Simulation summary

TlIn in R-3m, (11-20) surface, 10.4 Å film / DFT-PBE / work function: 3.61 eV
tantalum nitride (TaN) in P6_3/mmc, (10-10) facet, t_film = 10.0 Å / vdW-DF-C09 / work function: 4.07 eV [lab value: TaN (phase not stated): work function 4.3 eV (film, approximate, gate metal)]
VMoN2 in P-6m2, (11-20) surface, 6.9 Å film / DFT-PBEsol / work function: 3.92 eV
NbTiC2 (11-20) in R-3m, t_film = 4.6 Å / rSCAN / work function: 3.95 eV
tetragonal tungsten disilicide (001) in I4/mmm, t_film = 11.7 Å / DFT-PBEsol / work function: 4.53 eV [lab value: WSi2 (I4/mmm): work function 4.62 eV]
Al5NiPt2Ru2 (110) in P4mm, t_film = 6.5 Å / DFT-r2SCAN / work function: 4.78 eV
Co2CSe (100) in Pmn2_1, t_film = 4.2 Å / DFT-PBE / work function: 4.96 eV
PdPtSi (100) in I-4m2, t_film = 6.0 Å / vdW-DF-cx / work function: 4.94 eV
CoFe2 (100) in Fmmm, t_film = 5.7 Å / DFT-PBE / work function: 4.03 eV
fluorite-type cobalt disilicide (111) in Fm-3m, t_film = 12.3 Å / revPBE / work function: 4.86 eV [lab value: CoSi2 (Fm-3m): work function 4.62 eV (polycrystal)]
Sn4Ni3 (110) in C2/m, t_film = 3.9 Å / DFT-PBE / work function: 4.34 eV
monoclinic copper(II) fluoride (010) in P2_1/c, t_film = 9.3 Å / r2SCAN+D3(BJ) / work function: 7.36 eV